First-principles data

Crystal  Space group  Case  Functional  Remark  Result
Mo_i in amorphous Ta3N5  -  charge state +6, averaged over cells  r2SCAN  a learned potential made the glass  QTAIM charge of Mo at the start of migration 2.37 e; total spin moment at the initial state (IS) of the hop 0.0 μ_B; distance from Mo to its nearest atom at the start of migration 1.83 angstrom; strain energy of the glass in the initial state of migration 8.30 eV
hydroxylated α-Al2O3(0001) slab bearing 15.3 bridging OH per square nanometer of surface  -  band of the O-H stretch of weakly hydrogen-bonded OH bonded to two Al (the lower in wavenumber of 2 such; 2 modes per cell) at the reacting site after the step Ru(chd)(CO)3 → Ru(chd)(CO)2* + CO (chd = 1,3-cyclohexadiene), simulation cell of 1.4 nm²  PBEsol  the product may have lower forms  mean length of the bonds involved in the stretch 0.976 angstrom
gallium(III) nitride  -  boron-for-gallium substitution paired with a lithium-for-gallium substitution, charge -1, spin 1/2, about C1 symmetry, nucleus: Ga with 4 N at 1.93 to 2.00 Å, 4.38 Å from the atom with the most spin  HSE06  the isotropic part lacks core polarization  Fermi contact term for ⁶⁹Ga 28.3 MHz; ⁶⁹Ga anisotropic hyperfine parameter b (A∥ = a + 2b) 6.83 MHz
gallium(III) phosphide  -  tin-for-phosphorus substitution, charge -1, atom: Ga with 3 P at 2.36 Å and 1 Sn at 2.50 Å, 2.5 Å from the defect  r2SCAN  -  ground-state Bader charge of Ga 0.56 e; defect-induced change in the Bader charge on gallium -0.24 e
monoclinic HfO2  P21/c  Ca on Hf's site next to interstitial F, net spin 1 μB at charge -2 and 0 μB at charge -3, in a metastable form at charge -3  DD-r2SCAN  one charge is never the lowest (negative U); such values missed their lab check  emission FWHM at 0 K for electron capture in charge state -2 0.67 eV
Ga at the (11-21)[1-100] symmetric tilt grain boundary of hcp Ru  -  solute replacing Ru at the GB plane, 0.84 nm² of boundary per solute atom  r2SCAN  this method missed its lab check  ΔE_seg (bulk Ru substitutional reference, negative = exothermic segregation) -0.57 eV
Al diffusion along the coherent interface of Cu(111) with two sheets of h-BN  -  coincidence-site match of 1:1 surface cells, θ = 0°, BN strain 0.7%, 0.7%  rev-vdW-DF2  the same calculation in r2SCAN missed its lab check; an idealized interface  segregation energy relative to the most stable site in bulk Cu (negative = favourable) -0.07 eV
wurtzite AlN with Fe on 8.33% of the cation sites  -  stress-free, one quasi-random Al44Fe4N48 cell  r2SCAN+rVV10  -  mean Born effective charge of aluminum at right angles to the c axis 2.58 e; average Born effective charge of Al along the c axis 2.72 e; mean Born effective charge of iron at right angles to the c axis 2.13 e; average Born effective charge of Fe along the c axis 2.42 e; mean Born effective charge of nitrogen at right angles to the c axis -2.54 e; average Born effective charge of N along the c axis -2.70 e
aluminum  Fm-3m, cubic  sulfur in an interstitial position, lowest-energy site, S coordinated by 4 Al  r2SCAN  -  S vibrational energy ħω (lowest of three modes, frozen host lattice) 42 meV; intermediate ħω of the three localized S modes in a rigid host lattice 42 meV; highest of the three localised-mode energies of sulfur (frozen host) 42 meV
Ni(CO)4* dissociation to Ni(CO)3* + CO* on Ni2Al3(10-11)-Al  -  -  RPBE//rev-vdW-DF2  -  Ea from the adsorbed reactant 0.23 eV; ETS relative to the gas-phase reactant -0.14 eV
Si(111), with one OH on each top Si atom  -  etch step (*Si)3Si(OH) + HF(g) → (*Si)2SiF(OH) + *SiH (HF breaking the Si-Si back bond), 1.15 nm² cell  rev-vdW-DF2//r2SCAN+rVV10  not checked against measurements  energy change on adsorption of the intact reactant (negative if bound) -0.78 eV; ΔE (separated reactants → product) -0.68 eV
clean β-Si3N4(0001) surface  -  C atom (in C12H9Co2O6; bonded to O and Co; C-O 1.14 Å, C-Co 1.77 Å; one of 3 alike) of reacted dicobalt hexacarbonyl tert-butylacetylene (split into C12H9Co2O6 (on N and Si) and H (on N)), adsorption density 0.67 nm⁻²  PBEsol ΔSCF on r2SCAN+rVV10 geometries  not checked against measurements; the surface is metastable, as it has a lower form; other products may be lower; less sure, as electrons probably drifted into a level that the hole pulls down  core-level C 1s binding-energy shift (relative to C bonded to O and Co in gaseous CCTBA, a mean over 6 such atoms) -1.16 eV
the gas-phase oxidative addition MoHCp(CO)2 + CH3OH → MoH2(CH3O)Cp(CO)2  -  -  PBE0-D3(BJ)//ωB97X-D3(BJ)  the same calculation in ωB97M-V missed its lab check on transition metals' reaction enthalpies; a species has a lower, rearranged form  enthalpy change of the reaction at 298 K -41.1 kJ/mol
2H-tungsten diselenide  -  oxygen-for-selenium substitution paired with a tungsten-site vacancy, 2H polytype, at the measured lattice, charge -2, C1 but nearly Cs symmetry, local vibrational mode: the highest of 3  HSE06  the ground state's spin is unsure  harmonic wavenumber for a supercell of 72 lattice sites with single-k-point sampling 620 1/cm
silicon dioxide  -  Si PKA, low-quartz structure, supercell of 180 atoms at 0 K, struck atom bound to 4 O and launched with 35.7 eV along [0.27 -1 0.73 -0.64], 49° from the vector to a bonded atom, O at forward distance 3.3 Å and lateral offset 1.2 Å, one simulation  r2SCAN molecular dynamics  -  distance of the primary knock-on atom (PKA) from its initial position at 36.33 fs 3.58 angstrom; distance of the primary knock-on atom (PKA) from its initial position at 56.17 fs 3.71 angstrom; distance of the primary knock-on atom (PKA) from its initial position at 81.84 fs 3.53 angstrom; distance of the primary knock-on atom (PKA) from its initial position at 124.63 fs 3.01 angstrom; distance of the primary knock-on atom (PKA) from its initial position at 185.98 fs 2.03 angstrom; distance of the primary knock-on atom (PKA) from its initial position at 275.88 fs 1.08 angstrom
SiH3Cl* → SiH3* + Cl* over Si-terminated Mo3Si(110) in the presence of 3.0 CO per nm²  -  A = 1.35 nm²  harmonic transition-state theory on optB88-vdW//rev-vdW-DF2  the same calculation in rev-vdW-DF2 missed its lab check on clean surfaces' barriers  log10 of the forward rate coefficient in s⁻¹ at 200 °C 10.0; log10 of the forward rate coefficient in s⁻¹ at 300 °C 10.4; log10 of the forward rate coefficient in s⁻¹ at 400 °C 10.8; log10(k_rev/s⁻¹) at 300 °C, per site at unit coverages 10.5; common logarithm of the reaction probability per surface collision from the gas phase at 300 °C, layer blocking not included 0.0